Calculated properties

CeIrSi (I41md) / PET-OMat-S (machine-learned potential) / energy of formation -0.94 eV per atom
tetragonal Ge1 Pt1 Si1 Sn1 Sr1 (P4mm), (1,1) superlattice / PET-OMAD-S (machine-learned potential) / energy of formation -0.67 eV per atom
KRbBr2F2 (Cmme), 2 + 2 superlattice / PET-MAD-S 1.6+D3(BJ) (machine-learned potential) / energy of formation -2.11 eV per atom
orthorhombic Ba1 Co2 Fe2 P4 Sr1 (C222), (2,2) superlattice / SOGGA / energy of formation -0.93 eV per atom
monoclinic Al3 As1 Ga3 N3 P2 (Pm), (1,1) superlattice / r2SCAN / energy of formation -0.63 eV per atom
BaCo2Ga2 (I4/mmm) / r2SCAN (remark: doubtful: it includes the strain energy of another functional's geometry) / energy of formation -0.10 eV per atom
orthorhombic Fe1 Mg1 Pt2 (Pmmm) / MS-PBEl (remark: doubtful: it includes the strain energy of another functional's geometry) / energy of formation -0.55 eV per atom
B1 PbSe / PBEsol / energy of formation -0.54 eV per atom [experiment: formation enthalpy -102.9 kJ/mol, or -0.5332 eV/atom (298 K)]
ZrHf2Se (Cmcm) / PBEsol / energy of formation -0.69 eV per atom
Sc4RuCo (I422) / PBEsol / energy of formation -0.34 eV per atom
CuPt-type PtAg / MACE-MPA-0 (machine-learned potential) / energy of formation -0.05 eV per atom
tetragonal Au2 Cd2 Sc1 Y1 (P4/mmm), (3,3) superlattice / PBEsol / energy of formation -0.55 eV per atom